Simulation summary

C20H20Cl4CuN14 [P-1] by r²SCAN+rVV10 -> avg. Bader charge (Cu) 1.04 e, avg. Bader charge (C) 0.52 e, avg. Bader charge (N) -0.90 e, avg. Bader charge (H) 0.14 e, avg. Bader charge (Cl) -0.41 e
ZrY2N3 [I4/mmm, no. 139] by r²SCAN -> avg. Bader charge (Y) 1.89 e, avg. Bader charge (Zr) 2.10 e, avg. Bader charge (N) -1.96 e
K2S2O6 [P321, no. 150] by r²SCAN -> avg. Bader charge (K) 0.91 e, avg. Bader charge (S) 3.29 e, avg. Bader charge (O) -1.40 e
RhZr3Se [Cmcm, no. 63] by r²SCAN -> avg. Bader charge (Zr) 1.31 e, avg. Bader charge (Rh) -2.35 e, avg. Bader charge (Se) -1.57 e
In2Sr5P6 [Pbam, no. 55] by r²SCAN+rVV10 -> avg. Bader charge (Sr) 1.43 e, avg. Bader charge (In) 0.69 e, avg. Bader charge (P) -1.42 e
YSe3 [Cmcm, no. 63] by r²SCAN+rVV10 -> avg. Bader charge (Y) 1.91 e, avg. Bader charge (Se) -0.64 e
TlO(OH) [Pmn21] by r²SCAN -> avg. Bader charge (Tl) 1.65 e, avg. Bader charge (O) -1.14 e, avg. Bader charge (H) 0.62 e
CuNiSr2Ge4 [Amm2, no. 38] by r²SCAN -> avg. Bader charge (Sr) 1.37 e, avg. Bader charge (Ni) -0.41 e, avg. Bader charge (Cu) -0.30 e, avg. Bader charge (Ge) -0.51 e